Within r²SCAN, an O atom (neighbours In at 2.05 Å (which has 5 O), In at 2.11 Å (6 O), In at 2.12 Å (6 O)) in a-InZnO (In:Zn = 5:1) (undefected host, quenched structure no. 1) (remark: not checked against measurements; a learned potential made the glass) is found to have an O 1s BE shift (initial state only) vs. mean O BE of the defect-free film of -0.15 eV.

Al(CH3)2* → Al(CH3)* + CH3* on Al/Sc-terminated Al3Sc(111) was studied in r²SCAN+rVV10//rev-vdW-DF2 (remark: the same calculation in rev-vdW-DF2 missed its lab check), where its activation barrier relative to the adsorbed reactant equals 0.79 eV.